Formula & Space group & Case & Method & EA [eV] \\
\hline
ScSH & P-6m2 & (11-20) surface, 5.2 Å film & PBEsol & 3.69 \\
Pd3V2S8 & P-3m1 & sheet, 3 layers & rVV10 & 5.52 \\